| Compound | Space group | Method | Result |
|---|---|---|---|
| Pt6La2Ge | C2/m | r2SCAN meta-GGA | states at Fermi level with spin-orbit coupling 0.38 per eV per atom |
| PuCa5S6 | C2/m | r2SCAN meta-GGA | states at Fermi level with spin-orbit coupling 0.43 per eV per atom |
| Pt4Mg7Ca3 | C2/m | r2SCAN meta-GGA | states at Fermi level with spin-orbit coupling 0.40 per eV per atom; cohesive energy with spin-orbit coupling 3.46 eV/atom |
| SnPtRhMg | I-4m2 | r2SCAN meta-GGA | states at Fermi level with spin-orbit coupling 0.27 per eV per atom |
| Sn6Cu3Y2 | I4mm | r2SCAN meta-GGA | states at Fermi level with spin-orbit coupling 0.29 per eV per atom |
| IrRhSrSi2 | I-4m2 | r2SCAN meta-GGA | states at Fermi level with spin-orbit coupling 0.24 per eV per atom |
| PtRh2Ta2 | C2/m | r2SCAN meta-GGA | states at Fermi level with spin-orbit coupling 0.63 per eV per atom; cohesive energy with spin-orbit coupling 6.71 eV/atom |
| Sn4La3Ca2 | P2_1/c | r2SCAN meta-GGA | states at Fermi level with spin-orbit coupling 0.53 per eV per atom |
| CuCo4Hf5 | P4/mmm | r2SCAN meta-GGA | states at Fermi level with spin-orbit coupling 0.43 per eV per atom; cohesive energy with spin-orbit coupling 5.61 eV/atom |
| VMnI6 | C2/m | r²SCAN+U+rVV10 | states at Fermi level with spin-orbit coupling 0.69 per eV per atom |
| Ga5Fe2Hf4 | P2/m | r2SCAN meta-GGA | states at Fermi level with spin-orbit coupling 0.49 per eV per atom |
| ZrY3Sb4 | P2/c | r²SCAN+rVV10 | states at Fermi level with spin-orbit coupling 0.31 per eV per atom |